Simulation summary

Calculations on C at the Σ13 (431)[-111] symmetric tilt grain boundary in bcc W (one solute atom per 1.02 nm²) with DFT-PBEsol (remark: only its sign in r2SCAN was checked against measurements) yield a Rice-Wang change in work of separation per solute atom, solute at its most stable site on either fracture surface (negative if embrittling) of 0.15 eV.
With RPBE ΔSCF on r2SCAN+rVV10 geometries, we obtain for a C atom (in C2H5; bonded to 2 H and C, and to Al of the surface) of reacted GaEt3 (split into C4H10Ga (on Al) and C2H5 (on Al)) on clean Al(111) (0.91 nm⁻² coverage) (remark: its lab check passed, but had no case like this; other products may be lower) a C 1s binding energy (referenced to the Fermi level, calibrated to one measured line) of 283.22 eV.
Calculations on the Ruddlesden-Popper phase Ba3Hf2O7 ((001) film at -2% biaxial strain, space group Ccce, the ideal Ruddlesden-Popper cell's axes a ≤ b, single domain at 0 K and fixed strain) with DFT (LDA) (remark: not checked against measurements) yield a ⟨εs⟩ of 27.7, an out-of-plane static dielectric constant of 23.9, a static relative permittivity along the a axis of 29.6, a zero-frequency dielectric constant for E ∥ b of 29.6 and a total (ionic + electronic) dielectric constant in the c direction of 23.9.
Calculations on the recoil ejection of HCl from the surface of free-OH-terminated a-SiO2, reconstructed, then dosed with HCl at 2.8 nm⁻² (centre-of-mass kick of HCl away from the surface along its normal, not covalently bonded, Cl lying 1.35 Å below the highest atom, 1.45 nm² cell, 0 K) with DFT-r2SCAN (remark: a learned potential made the glass) yield a d(Cl-H) within the group, prior to the kick of 1.36 angstrom, a H-O distance at its nearest contact with the surface (before the kick) of 1.53 Å, a total QTAIM charge of the group prior to recoil of -0.04 e and an initial Bader charge of the Cl recoil atom of -0.52 e.
Calculations on single Cs atom on freestanding monolayer 1H-WS2 with an O_S substitutional defect in the upper face (where the adatom comes to rest from above, 2D periodic sheet model with 81 atoms) with HSE06+rVV10 on r2SCAN+rVV10 geometries (remark: the spin state depends on the k-mesh) yield an ε_HOMO relative to E_vac on the atom's side of -3.20 eV and an ε_LUMO relative to E_vac on the atom's side of -2.96 eV.
Calculations on an O vacancy with added 2 F near the interface of amorphous ZrO2 on amorphous Al2O3 (0.1 Å into the amorphous Al2O3 from interface 1) with HISS (remark: one site in one model; the defect moves or rebonds away from this site; a lower structure may be missing; its depth differs with its charge; not checked against measurements) yield a ΔE of the passivation reaction with F2 molecules as reference, EF = midgap of a-ZrO2 (ΔE < 0 exothermic) of -6.00 eV and a reaction energy of defect + 2 HF → passivated defect + H2 (negative if exothermic), Fermi level at mid-gap of amorphous ZrO2 of 0.08 eV.
Calculations on the reaction Co(CO)3(NO)* → Co(CO)3* + NO* on Co/Si-terminated CoSi(100) precovered with 4.3 I per nm² (1.17 nm² cell) with harmonic transition-state theory on r2SCAN+rVV10//rev-vdW-DF2 (remark: the same calculation in rev-vdW-DF2 missed its lab check on clean surfaces' barriers; any barrier to entering the layer is left out; the slab's lower magnetic state isn't used; may be too fast, as any rise to the separated fragments isn't counted) yield a log10 of the reactive uptake coefficient at 300 °C, excluding site blocking by the layer of 0.0.
With r2SCAN+rVV10, we obtain for trimethylindium (TMIn) adsorbed on a bare Nb(110) slab (undissociated, 0.81 molecules/nm²) (remark: at best metastable, as a reacted form is lower in r2SCAN+rVV10) a minimum In-Nb distance between adsorbate In and surface Nb of 2.89 angstrom, a minimum C-Nb distance between adsorbate C and surface Nb of 2.31 angstrom, a minimum H-Nb distance between adsorbate H and surface Nb of 2.16 angstrom, a maximum change in In–C bond length upon adsorption of 0.302 angstrom and a maximum change in C–H bond length upon adsorption of 0.050 angstrom.